Calculated properties

Task: estimate the DFT (LDA) result for zinc blende GaN doped with Si on 6.25% of cation sites, charge-compensated by cation vacancies on 2.08% of cation sites (0 GPa, Ga44Si3N48 quasirandom supercell, single configuration) (remark: not checked against measurements).
Answer: unit-cell edge length a 4.436 Å

Q: What does DFT-PBEsol give for Y/Mo co-substituted rutile TiO2 (2 Y and 1 Mo per 8 f.u., each replacing one Ti) (zero-stress geometry, most favorable configuration found, SG Imm2, directions from the ideal rutile cell, a ≤ b) (remark: not checked against measurements)?
A: The unit-cell edge length a is 4.756 Å, the lattice parameter b is 4.756 Å, the unit-cell dimension c is 3.163 Å, the Vf.u. is 35.65 Å³ and the maximum absolute deviation of the lattice angles α, β, γ from 90° is 4.9 degrees.

Task: estimate the DFT (r2SCAN) result for wurtzite AlN with Ca on 4.17% of the cation sites and Zr on 4.17% of the cation sites (stress-free, one quasi-random Al44Ca2Zr2N48 cell) (remark: not checked against measurements).
Answer: unit-cell edge length a 3.159 Å and cell length c 5.015 Å

Task: estimate the RPBE result for PdAl in P213, cubic.
Answer: lattice parameter along the a axis 4.9404 Å
Experimentally, it has a = 4.867 Å (FeSi type (B20), high-temperature phase).